formula & symmetry & system & method & result \\
\hline
Ag2CdIn2S5 & I-42d & (110) surface & DFT-r2SCAN & surface energy 0.45 J/m2 \\
MgHfN$_2$ & I4$_1$/amd & - & HSEsol & calculated least direct gap 1.67 eV; density 8.75 g/cm³; energy above competing phases -147 meV/atom \\
La$_2$InTe & R-3m & neutral V$_\text{Te}$ & r2SCAN+rVV10 & change of the net moment by a vacancy 0.00 μB \\
ZrPtCu$_4$ & F-43m & - & the RPA on formation and cohesion (on r2SCAN's orbitals) & cohesive energy by the RPA 4.50 eV per atom \\
Ti$_2$Pd$_5$Ag$_4$Pb & P4/mmm & - & DFT-r2SCAN & volume 16.6 Å³/atom \\
Zr$_3$Cu$_4$Ge$_4$ & Immm & - & DFT-PBEsol & bulk modulus 147 GPa \\
RhPSe & P2$_1$3 & - & DFT-HSE06 & calculated band gap 1.85 eV \\
LiMgAs & F-43m & (211) surface & r2SCAN+rVV10 & surface energy 1.04 J/m2 \\